First-principles data

When a (0001) film of Cu (about 10 Å thick, with Co for the outermost Cu) is calculated with PBEsol, the vacuum work function is 5.3 eV.

We ran r2SCAN on the (100) surface of orthorhombic ZnSiN2 [Pna21] (10.5 Å film) and found that its valence band maximum below the vacuum level is 5.6 eV.

When Al2GaF9 [No. 164] is calculated with PBEsol, the G_VRH is 70.68 GPa, the Young's modulus E in the Hill approximation is 178.9 GPa, the maximum phonon frequency at Γ (simulation cell) is 744.1 1/cm, the Poisson's ratio (Voigt–Reuss–Hill average) is 0.266, the longitudinal wave velocity of the polycrystalline aggregate is 8.175 km s⁻¹ and the isotropic aggregate VS is 4.620 km s⁻¹.

We ran SevenNet-l3i5 (machine-learned potential) on a neutral ruthenium vacancy (next to 1 Nb, 8 Ru and 3 Ta) in TaNbRu6 [No. 12] (32-atom supercell, referenced to the pure elements) and found that its formation energy E_f is 1.5 eV.